r2SCAN meta-GGA run on CaLa₂Zn₄Si₄ (Immm) finished: calculated E_gap = 0.0 eV
r2SCAN+rVV10 run on SrBi₂O₄ (R3̄m) finished: size of the Bi NMR quadrupolar coupling C_Q = 874 MHz, maximum bismuth nuclear quadrupole resonance (NQR) frequency = 146 MHz
r2SCAN shifted to the HSE06 gap run on TlIn₂IO₈ (Cmmm) finished: index of refraction for a-polarized light (589 nm) = 2.24, refractive index along the b axis at 589 nm = 2.06, refractive index n_c at 589 nm = 2.15
r2SCAN meta-GGA run on HfTi₂Nb (P4/mmm) finished: D(E_F) = 0.91 per eV per atom
r2SCAN meta-GGA run on K3BiO3 (I-43m) finished: rigidity modulus = 15.9 GPa, elastic modulus (E) = 40.4 GPa, ν = 0.27, density ρ = 4.07 g/cm^3, bulk modulus −V(∂P/∂V) = 29.3 GPa, A_U = 0.11
r2SCAN meta-GGA run on Ti₃VNi₂ (Pmma) finished: EFG tensor eigenvalue V_zz for V = 4.56 ×10²¹ V/m², η of the EFG at V = 0.73, size of the V NMR quadrupolar coupling C_Q = 5.73 MHz, maximum vanadium nuclear quadrupole resonance (NQR) frequency = 1.16 MHz, EFG tensor eigenvalue V_zz for Ni = -1.40 ×10²¹ V/m², η of the EFG at Ni = 0.43
r2SCAN shifted to the HSE06 gap run on IrIn₂Ga (I4₁/amd) finished: refractive index at 589 nm (E ⊥ c) = 3.35, refractive index n_c at 589 nm = 3.67
r2SCAN+rVV10 run on Cu₃GeTe₄ (I4̄2m) finished: DOS at E_F with SOC = 0.42 per eV per atom
r2SCAN meta-GGA run on Zr₂TiSi₂ (P4/mbm) finished: size of the Ti NMR quadrupolar coupling C_Q = 2.45 MHz, maximum titanium nuclear quadrupole resonance (NQR) frequency = 0.526 MHz, EFG tensor eigenvalue V_zz for Si = 2.08 ×10²¹ V/m², η of the EFG at Si = 0.20
r2SCAN meta-GGA run on Ba₂RhAu₃Sn₄ (P4̄m2) finished: ρλ product along the least favorable axis = 47.6 ×10⁻¹⁶ Ω m²
r2SCAN+rVV10 run on Sc₅Te₆ (C2/m) finished: intensity reflection coefficient at 450 nm = 30 %, intensity reflection coefficient at 550 nm = 28 %, intensity reflection coefficient at 633 nm = 25 %, intensity reflection coefficient at 650 nm = 24 %
HSE06 hybrid DFT run on Mg₂CdO₃ (Cc) finished: calculated direct gap E_g^dir = 3.24 eV, calculated band-gap energy (incl. SOC) = 3.20 eV
r2SCAN meta-GGA run on NaCeBe₂H₈ (R3̄) finished: EFG tensor eigenvalue V_zz for Na = -0.087 ×10²¹ V/m², η of the EFG at Na = 0.00, size of the Na NMR quadrupolar coupling C_Q = 0.218 MHz, maximum sodium nuclear quadrupole resonance (NQR) frequency = 0.109 MHz, EFG tensor eigenvalue V_zz for Be = 0.45 ×10²¹ V/m², η of the EFG at Be = 0.00
r2SCAN+rVV10 run on Mn₂NbS₆ (C2/m) finished: normalized volume derivative of the magnetic moment, (V/M)(dM/dV) = 0.32, bulk modulus −V(∂P/∂V) = 32.4 GPa
r2SCAN meta-GGA run on HoCo₃Cu₂ (P6/mmm) finished: C11 = 223 GPa, C12 = 102 GPa, C13 = 80.1 GPa, C33 = 212 GPa, C44 = 50.4 GPa
r2SCAN meta-GGA run on YScPd₄Al₂ (P6̄m2) (remark: metallic, and in good metals electrons carry most of the heat) finished: ratio of bulk to shear moduli (K/G) = 3.11, v_l = 4.92 km s⁻¹, transverse speed of sound = 2.33 km s⁻¹, average elastic wave velocity v_m = 2.63 km s⁻¹, θ_D = 299 K, lower limit of lattice thermal conductivity = 0.78 W/mK
r2SCAN meta-GGA run on YSc2Mg (P4/mmm) finished: abs. cross section per particle volume (small sphere in water, 400–700 nm) = 23 μm²/μm³, abs. cross section per particle volume (small sphere in water, 700–1350 nm) = 6.2 μm²/μm³
r2SCAN meta-GGA run on SrMgSi (P4/nmm) finished: bulk elastic modulus = 45 GPa
r2SCAN meta-GGA run on BaSiN₂ (Pnma) finished: 5p orbital population per Ba atom (occupied states) = 5.9, DOS-weighted average of E − E_VBM over occupied Ba 5p states = -12.77 eV, 3p orbital population per Si atom (occupied states) = 1.2, DOS-weighted average of E − E_VBM over occupied Si 3p states = -5.06 eV, 2p orbital population per N atom (occupied states) = 4.6, DOS-weighted average of E − E_VBM over occupied N 2p states = -2.87 eV
r2SCAN meta-GGA run on Mg₆Ni₂Ag (Immm) finished: interband contribution to ε_2 at 3 eV = 8.8, interband contribution to ε_2 at 5 eV = 2.2
r2SCAN meta-GGA run on LaYSb₂O₈ (I4̄) finished: ratio of bulk to shear moduli (K/G) = 3.24, v_l = 5.49 km s⁻¹, transverse speed of sound = 2.57 km s⁻¹, average elastic wave velocity v_m = 2.89 km s⁻¹, θ_D = 361 K, lower limit of lattice thermal conductivity = 1.0 W/mK
r2SCAN meta-GGA run on VPd8 (I4/mmm) (remark: metallic, and in good metals electrons carry most of the heat) finished: ratio of bulk to shear moduli (K/G) = 2.85, v_l = 4.84 km s⁻¹, transverse speed of sound = 2.37 km s⁻¹, average elastic wave velocity v_m = 2.66 km s⁻¹, θ_D = 323 K, lower limit of lattice thermal conductivity = 0.89 W/mK
r2SCAN+rVV10 run on La₂Y₂S₃ (C2/m) finished: lightness (L*) = 75, CIELAB a* = 5, CIELAB b* (+ yellow, − blue) = 20, C* = 21
r2SCAN+U run on EuCu(SeO3)2 (C2/c) finished: average Bader volume of Eu = 16.8 Å³, average Bader volume of Cu = 12.0 Å³, average Bader volume of Se = 14.9 Å³, average Bader volume of O = 14.9 Å³